hybrid DFT (HSE06) gives RuAsSe (space group P2_1, #4) a computed band gap of 1.7 eV.
HISS gives RbK2P (space group Fm-3m) (remark: doubtful) a hole mass (harmonic mean over directions) of 1.167 m_e.